Formula & System & Functional & Remark & Initial-state S 2p binding energy shift due to the defect, for a single atom 3.1 Å from the defect centre [eV] & Initial-state O 1s binding energy shift due to the defect, for a single atom 3.2 Å from the defect centre [eV] & Initial-state O 1s binding energy shift due to the defect, for a single atom 3.3 Å from the defect centre [eV] & Initial-state S 2p binding energy shift due to the defect, for a single atom 3.3 Å from the defect centre [eV] & Initial-state S 2p binding energy shift due to the defect, for a single atom 3.4 Å from the defect centre [eV] & Initial-state O 1s binding energy shift due to the defect, for a single atom 3.4 Å from the defect centre [eV] \\
\hline
non-crystalline HfO2 on top of a single MoS2 monolayer & O dangling bond (backed by two Hf) (charge -1; 1.2 Å into the amorphous HfO2 from the interface; nearest its centre are O at 0.0 Å, Hf at 1.9 Å and Hf at 2.0 Å) in a stack & PBEsol on HSE06+D3(BJ) geometries & atoms' shifts narrowly missed their lab check; one small model of the interface & -0.19 & -0.21 & -0.25 & -0.10 & -0.11 & -0.02 \\